Relaxed structures from a DFT study of these cases:
- atomic P on the Si/Ti-terminated C54-TiSi2(131) surface; axes a < b < c, 1.4 P atoms/nm²
- subsurface interstitial P under the Si/Ti-terminated C54-TiSi2(131) surface; axes a < b < c, 1.4 P atoms/nm²
- inward diffusion of P at the Si/Ti-terminated C54-TiSi2(131) surface; axes a < b < c, 1.4 P atoms/nm²
- outward diffusion of P at the Si/Ti-terminated C54-TiSi2(131) surface; axes a < b < c, 1.4 P atoms/nm²
- the transition state for diffusion of P into the Si/Ti-terminated C54-TiSi2(131) surface; axes a < b < c, 1.4 P atoms/nm²

They can include metastable forms, forms that only their symmetry keeps from distorting, and reference structures, such as a clean host or a free molecule. Many lattices were held, and may come from another functional. Learned potentials proposed many of the starting structures, and made any amorphous part.

A slab (1 P, 40 Si and 20 Ti atoms), relaxed in rev-vdW-DF2 with the first 18 atoms held:
61
Lattice="8.3057 0 0 -4.139 8.8658 0 0 0 23.3" pbc="T T F"
Si -1.577 3.965 5.5
Si 1.216 3.954 5.54
Ti 3.972 3.96 5.52
Ti -2.25 8.393 5.52
Si 0.507 8.398 5.5
Si 3.299 8.387 5.54
Si 0.493 1.588 6.075
Si 3.285 1.577 6.115
Ti 6.042 1.582 6.095
Ti -0.18 6.015 6.095
Si 2.576 6.021 6.075
Si 5.368 6.01 6.115
Ti -0.194 3.316 7.821
Si 2.562 3.321 7.801
Si 5.355 3.31 7.841
Si -0.868 7.743 7.841
Ti 1.889 7.749 7.821
Si 4.646 7.754 7.801
Si 4.603 0.967 8.312
Si -1.612 5.388 8.325
Ti 1.867 0.943 8.366
Si 7.423 0.932 8.379
Si 1.205 5.359 8.375
Ti 3.95 5.374 8.365
Si 1.177 2.665 10.12
Ti 3.934 2.663 10.14
Si 6.707 2.67 10.081
Ti -2.275 7.1 10.106
Si 0.494 7.082 10.084
Si 3.282 7.094 10.139
Si 0.455 0.297 10.65
Si 2.539 4.757 10.636
Si 3.268 0.277 10.662
Ti 6.009 0.294 10.653
Ti -0.205 4.719 10.698
Si 5.342 4.723 10.683
P 2.535 2.035 12.345
Ti -0.182 2.024 12.438
Si 5.409 2.003 12.439
Si -0.889 6.447 12.443
Si 4.639 6.463 12.381
Ti 1.889 6.435 12.465
Si 0.494 8.521 12.84
Ti 3.912 4.026 12.931
Si -1.628 4.084 12.95
Si 3.292 8.512 13.014
Si 1.184 4.06 13.054
Ti -2.281 8.577 13.068
Ti 3.86 1.383 14.582
Si 6.55 1.412 14.746
Ti -2.282 5.804 14.657
Si 1.173 1.569 14.771
Si 3.322 5.695 14.76
Si 0.499 5.722 14.869
Si -0.627 7.774 14.991
Ti 1.865 7.837 15.104
Si 4.361 7.791 15.182
Ti -0.35 3.445 15.259
Si 5.211 3.48 15.255
Si 2.551 3.479 15.373
Si -2.207 8.816 16.383
